Simulation summary

Task: estimate the WC result for tetragonal Ba$_2$CaO$_{12}$PbZr$_4$ (I4/mmm, No. 139) (remark: doubtful).
Answer: hole mass (harmonic mean over directions) 1.305 m_e